{"formula": "InGaZnO4 (amorphous)", "case": "O atom (bonded to 2 In and 1 Ga; 3.48 Å from the defect) at interstitial H (charge +1; as a hydroxyl; nearest metals Ga at 2.4 Å, Ga at 2.5 Å, In at 2.5 Å, In at 2.6 Å and Zn at 3.3 Å)", "xc": "r²SCAN", "remark": "not checked against measurements; a learned potential made the glass; without the cell's charged background, about 0.2 eV higher per unit of positive charge; with the core hole its sign may differ", "initial-state O 1s binding energy relative to the average for oxygen in the defect-free film [eV]": -0.17, "O 1s binding energy shift in the initial-state approximation, relative to the same atom without the defect [eV]": -0.02}